Computed values

(001) monoclinic AlGa2InS6 surface [C2/c], 12.4-Å-thick slab / r2SCAN+SOC / ionization potential 6.64 eV
(100) tetragonal GdTe2 surface [P4/nmm], 8.8-Å-thick slab / r2SCAN / ionization potential 5.12 eV
Sb3AsS6, selenium incorporated on the sulfur sublattice (SeS) (site 4 of 6) in a sheet, 1 out of 18 / r2SCAN (remark: doubtful: it relaxed to a cell whose proportions differ from the given one's by over 8%) / ionization potential 5.79 eV
BaSbAsO6 [P312], (11-20) surface, 10.3 Å film / LDA / ionization potential 6.86 eV
(001) orthorhombic BaTeS3 surface [Pnma], 16.5-Å-thick slab / PBEsol / ionization potential 4.81 eV
Hf2TiS5Se [Cm], sheet, 2 layers / rVV10 / ionization potential 6.11 eV
(001) monoclinic BaTeSe2 surface [C2/c], 10.8-Å-thick slab / PBEsol / ionization potential 4.80 eV
(110) chalcopyrite SnZnN2 surface, 10.0-Å-thick slab / HSE12 / ionization potential 6.20 eV
(100) tetragonal AgK4Cl5 surface [I4], 19.1-Å-thick slab / PBEsol+D3 / ionization potential 4.97 eV
orthorhombic ScSeCl [Pmmn], isolated sheet, 1-layer / r2SCAN+D3(BJ) / ionization potential 6.35 eV
In2Te3 [R-3c], (10-11) surface, 9.2 Å film / PBEsol / ionization potential 5.35 eV
triclinic InSrBF6 [P1], isolated sheet, 1-layer / rVV10 (remark: doubtful) / ionization potential 7.29 eV
(100) tetragonal Hg4MgSe5 surface [I-4m2], 6.5-Å-thick slab / HSE06 / ionization potential 5.75 eV
N2S3Cl2 [P21], sheet, 2 layers / HSE06+D3 (remark: doubtful) / ionization potential 6.58 eV
(11-20) trigonal IrNaRb2Br6 surface [P-3m1], 11.0-Å-thick slab / r2SCAN / ionization potential 5.60 eV
(100) tetragonal CdBaAsF surface [P4/nmm], 8.8-Å-thick slab / WC / ionization potential 3.41 eV
(100) orthorhombic BiCuS2 surface [Fdd2], 9.5-Å-thick slab / PBEsol / ionization potential 4.51 eV
(010) monoclinic NbAlSc2O7 surface [Cm], 13.3-Å-thick slab / vdW-DF3-opt1 / ionization potential 6.49 eV
MgCdS2 [Pmc21], (110) surface, 14.1 Å film / HSE06 / ionization potential 6.83 eV
CsInBiH [P3m1], (11-20) surface, 9.5 Å film / MVS / ionization potential 3.94 eV
(010) orthorhombic Mg2SiO4 surface [Fddd], 11.6-Å-thick slab / LDA / ionization potential 7.60 eV
TiBaF6, (11-20)-oriented slab, ca. 7 Å thick, outermost fluorine exchanged for bromine / PBEsol / ionization potential 7.19 eV
(100) orthorhombic ZnBaO2 surface [Pnma], 9.0-Å-thick slab / r2SCAN / ionization potential 3.15 eV
(100) orthorhombic HgGeSe surface [Pmn2_1], 9.7-Å-thick slab / PBEsol+D3(BJ) / ionization potential 4.72 eV
(11-20) trigonal CrTl2F6 surface [P-3m1], 8.7-Å-thick slab / HISS / ionization potential 8.59 eV
(001) monoclinic InRuO4 surface [P2/c], 5.2-Å-thick slab / r2SCAN (remark: not the ground state) / ionization potential 5.72 eV
(001) orthorhombic LiO2 surface [Pbca], 11.0-Å-thick slab / LDA / ionization potential 5.12 eV
(11-20) trigonal Ce2O2S surface [P-3m1], 7.8-Å-thick slab / HSE06 / ionization potential 3.33 eV
Mg3Pb4Se7 [C2/m], (110) surface, 8.0 Å film / HSE06 / ionization potential 5.44 eV
(11-20) rhombohedral Pb2SeTe surface [R3m], 8.7-Å-thick slab / LDA / ionization potential 4.93 eV
(010) monoclinic Ag2GeTe3 surface [Cc], 13.3-Å-thick slab / HSEsol+SOC / ionization potential 5.29 eV
(001) cubic PtS2 surface [Fd-3m], 7.5-Å-thick slab / HLE17 / ionization potential 6.92 eV